Calculated properties

isolated slab with 2 metal-atom layers built from bulk non-polar Pbcn HfO2 in the (100) orientation, indexed with a = 4.9 Å, b = 5.7 Å, c = 5.2 Å, no adsorbates by r²SCAN on r²SCAN+rVV10 geometries (remark: not checked against measurements) => E_rel of the parent crystal (reference: bulk monoclinic P21/c) 92.7 meV per cation
free-standing Hf0.5Zr0.5O2 slab (parent phase: polar orthorhombic Pca21, orientation: (001), cation layers: 6), polar axis c, Hf and Zr in alternate planes, with 1 × (O added as a peroxide) on each face per 26 Å² cell, faces named by its polarization as cut by LDA on r²SCAN+rVV10 geometries (remark: not checked against measurements) => E_rel of the parent crystal (reference: bulk monoclinic P21/c) 43.9 meV per cation
a free-standing (101) film of 7 cation layers cut from polar orthorhombic (Pca21) ZrO2, polar axis c, bare by one-shot HSE06 on r²SCAN+rVV10 orbitals and geometries (remark: not checked against measurements) => E_rel of the parent crystal (reference: bulk monoclinic P21/c) 62.4 meV per cation